Simulation summary

r²SCAN predicts that P$_{\mathrm{Pt}}^{0}$ (site 3 of 3) in Pt$_8$In$_2$P (P4/mmm) (33-atom host supercell) (remark: doubtful: the result may have an error that comes from the set-up or the analysis) has an average outward breathing displacement of the defect's nearest neighbours of 0.152 Å.